With rev-vdW-DF2, we obtain for ZrHBr3(ads) → ZrBr3(ads) + H(ads) on Al-terminated D023-ZrAl3(110) a breaking Zr-H bond distance at the TS of 2.79 angstrom, an absolute value of the transition-state imaginary frequency, frozen slab of 332 cm-1, a total net Bader charge of the adsorbed species in the TS geometry of -1.19 e and a zero-point vibrational energy correction to the forward reaction barrier of -0.05 eV.